Crystal  Space group  System  Method  Remark  Result
SrScO3  Pm-3m, #221  -  r2SCAN meta-GGA  -  electronic DOS in a window of about ±0.2 eV centered on the Fermi energy 0.937 states/eV per atom
ZrSnPtSe6  P3m1, #156  -  DFT-LDA  -  electronic DOS in a window of about ±0.2 eV centered on the Fermi energy 0.177 states/eV per atom
CdCu2ZnO4  Pmmm, #47  -  LDA (VWN)  -  electronic DOS in a window of about ±0.2 eV centered on the Fermi energy 0.382 states/eV per atom
TiIrCu4  F-43m  -  HSE06 hybrid DFT  -  electronic DOS in a window of about ±0.2 eV centered on the Fermi energy 0.653 states/eV per atom
CeLu2In3  P4/mmm, #123  -  PBEsol+U  -  electronic DOS in a window of about ±0.2 eV centered on the Fermi energy 1.508 states/eV per atom; spin polarization P close to the Fermi level 46.63 %; largest single-site spin moment (m_max) 0.675 Bohr magnetons
Au2Cu3NiIn2  Amm2, #38  -  r2SCAN+rVV10  -  electronic DOS in a window of about ±0.2 eV centered on the Fermi energy 0.356 states/eV per atom
PdAlCl6  P-1, #2  with the lattice vectors of PdGaCl6  r2SCAN meta-GGA  doubtful: the average over energy may be far from the value at the Fermi level itself, and can even change the other way  electronic DOS in a window of about ±0.2 eV centered on the Fermi energy 0.656 states/eV per atom
Nb4Al3Mo2  P-3m1, #164  -  MS1  -  electronic DOS in a window of about ±0.2 eV centered on the Fermi energy 0.776 states/eV per atom
Ti3V2N4  C2/m  -  SOGGA  -  electronic DOS in a window of about ±0.2 eV centered on the Fermi energy 0.315 states/eV per atom
Ba2FePbO6  Fm-3m  at 6 GPa  TM  not the ground state  electronic DOS in a window of about ±0.2 eV centered on the Fermi energy 0.121 states/eV per atom; spin polarization P close to the Fermi level -25.55 %; largest single-site spin moment (m_max) 2.784 Bohr magnetons
Ru2NiAl2  I4mm  +2.4% uniaxial strain along [001]  vdW-DF3-opt2  -  electronic DOS in a window of about ±0.2 eV centered on the Fermi energy 1.124 states/eV per atom
MgCd2SnO4  Imm2, #44  at 20 GPa  r2SCAN meta-GGA  -  electronic DOS in a window of about ±0.2 eV centered on the Fermi energy 0.084 states/eV per atom
KRhF6  R-3, #148  -  DFT (PBEsol)  -  electronic DOS in a window of about ±0.2 eV centered on the Fermi energy 0.839 states/eV per atom; spin polarization P close to the Fermi level -99.98 %; largest single-site spin moment (m_max) 1.181 Bohr magnetons
Hf3Pt  Cmcm  on the lattice of Hf3Co  BLYP  -  electronic DOS in a window of about ±0.2 eV centered on the Fermi energy 1.078 states/eV per atom
VMoCr2C2  Pm  -  HSE03  -  electronic DOS in a window of about ±0.2 eV centered on the Fermi energy 0.551 states/eV per atom
FeCo4Si2  R-3m, #166  -  DFT (PBEsol)  -  electronic DOS in a window of about ±0.2 eV centered on the Fermi energy 0.544 states/eV per atom; spin polarization P close to the Fermi level -19.38 %; largest single-site spin moment (m_max) 2.596 Bohr magnetons; magnetocrystalline anisotropy energy (positive for an easy axis) -0.011 meV/atom; Ku -0.161 MJ/m³; orbital magnetic moment of the most magnetic element 0.044 Bohr magnetons